Computed values

1. the reaction Ir(cod)Cp(g) + 5/4 CH3CH(CH3)OH(g) → Ir(s) + 13/8 cod(g) + 5/4 CH3C(CH2)OH(g), cod: 1,5-cyclooctadiene: r²SCAN+rVV10//rev-vdW-DF2 (remark: this method missed its lab check, putting depositions too far uphill) electronic reaction energy 0.60 eV, reaction free energy with each gas at 1 bar (200 °C) -0.02 eV, reaction free energy with each gas at 1 bar (300 °C) -0.15 eV, reaction free energy with each gas at 1 bar (400 °C) -0.28 eV
2. reaction Rh(acac)(cod)(g) + 11/2 N2H4(g) → Rh(s) + 11 HCN(g) + 2 CO(g) + 15 H2(g), acac: acetylacetonate, cod: 1,5-cyclooctadiene: RPBE//rev-vdW-DF2 (remark: this method missed its lab check, putting depositions too far uphill) electronic reaction energy 13.91 eV, reaction free energy with each gas at 1 bar (200 °C) -4.88 eV, reaction free energy with each gas at 1 bar (300 °C) -7.92 eV, reaction free energy with each gas at 1 bar (400 °C) -11.01 eV
3. reaction Ru(PhEt)(chd)(g) + 5/2 CH3OH(g) → Ru(s) + 7 C2H4(g) + 5/2 CO(g), PhEt: ethylbenzene, chd: 1,3-cyclohexadiene: optB88-vdW//rev-vdW-DF2 (remark: this method missed its lab check, putting depositions too far uphill) electronic reaction energy 5.11 eV, reaction free energy with each gas at 1 bar (200 °C) -0.33 eV, reaction free energy with each gas at 1 bar (300 °C) -1.34 eV, reaction free energy with each gas at 1 bar (400 °C) -2.33 eV
4. reaction Mo(acac)3(g) + 1/4 Al(CH3)3(g) → Mo(s) + 1/4 Al(acac)(CH3)2(g) + 5/2 CH3CHCHC(CH3)O(g) + 3/2 CO2(g), acac: acetylacetonate: optB88-vdW//rev-vdW-DF2 (remark: this method missed its lab check, putting depositions too far uphill) electronic reaction energy 1.85 eV, reaction free energy with each gas at 1 bar (200 °C) -0.72 eV, reaction free energy with each gas at 1 bar (300 °C) -1.22 eV, reaction free energy with each gas at 1 bar (400 °C) -1.72 eV
5. deposition of CoSi$_2$(s) from Co(CO)$_4$(g) and 2 SiH$_3$N(CH$_3$)$_2$(g), releasing 2 HN(CH$_3$)$_2$(g), 4 CO(g) and 2 H$_2$(g): rev-vdW-DF2 (remark: this method missed its lab check, putting depositions too far uphill) electronic reaction energy 1.11 eV, reaction free energy with each gas at 1 bar (200 °C) -1.90 eV, reaction free energy with each gas at 1 bar (300 °C) -2.49 eV, reaction free energy with each gas at 1 bar (400 °C) -3.08 eV
6. reaction 3 Ir(EtCp)(cod)(g) + 5 SiH3CH3(g) → Ir3Si5(s) + 3 cyclo[C(CHCH3)CHCHCHCH](g) + 3 CHCCCH(g) + 17/2 C2H2(g) + 23 H2(g), cod: 1,5-cyclooctadiene: RPBE//rev-vdW-DF2 (remark: this method missed its lab check, putting depositions too far uphill) electronic reaction energy 33.20 eV, reaction free energy with each gas at 1 bar (200 °C) 8.44 eV, reaction free energy with each gas at 1 bar (300 °C) 4.22 eV, reaction free energy with each gas at 1 bar (400 °C) -0.06 eV